Compound	Symmetry	Case	Theory	Remark	Electron effective mass [electron masses]
Sr2CaNP	Imma	-	DFT (PBEsol)	-	0.20
O6Sb2Sn	P-31m, No. 162	-	DFT (PBEsol)	-	0.35
BeCd2S2Se	Imm2, No. 44	-	r2SCAN meta-GGA	-	0.19
indium orthovanadate-III	-	(001) in-plane biaxial strain of +2%	HSE06 hybrid DFT	-	1.98
ordered Sn0.25Si0.75O2	C2, No. 5	+4.5% biaxial strain in (001), no Poisson relaxation	DFT (PBEsol)	-	0.83
ordered Cd0.5Mg0.5Se0.5Te0.5	Pmn21, No. 31	-	HSE06 hybrid DFT	-	0.16
ordered K2CuAs0.5Sb0.5	Amm2, No. 38	-3% axial strain in the [100] direction	DFT-LDA	-	0.24
copper(I) tetracyanoborate (CuBC4N4)	P-43m, No. 215	-	LAK	-	2.43
Cl6MgSr2	C2/m, No. 12	-	SOGGA	-	0.45
Cs2SF2Br4	I4/mmm	-	TASK	-	1.07
C6H6In2F2O4	P-1, No. 2	-	HSE06+D3	-	0.99
AsAu2O8P	P-4, No. 81	-	r2SCAN meta-GGA	-	6.44
SOCl2	P21/c	at 1 GPa	HSE06+D3	doubtful	2.84
xenon(II) fluoride (XeF2)	I4/mmm, No. 139	+1.5% axial strain in the [001] direction	rVV10	-	1.28
strontium hexafluoroplumbate(IV) (SrPbF6)	R-3, No. 148	in the SrSnF6 lattice	GAM	-	1.04
gallium monosulfide (GaS)	R-3m, No. 166	under uniaxial strain of +2.4% in the [11-20] direction, other dimensions fixed	HSE06+D3	-	0.22